First-principles data

bilayer of α-In2Se3-type In2S3 (fourfold side up) on α-In2Se3-type In2S3 (fourfold side down) in AbBcA AcBbA stacking, biaxial strain ε = -4%, site order: bottom to top, uppercase = anion | r²SCAN+rVV10 (remark: not checked against measurements; a layer's own planes slip at some shifts, so it may keep its form only by symmetry) | relative energy ΔE (reference: AbBcA BaCcB stacking): 76.23 meV per unit cell | interlayer spacing d (between the facing atomic planes): 3.723 angstrom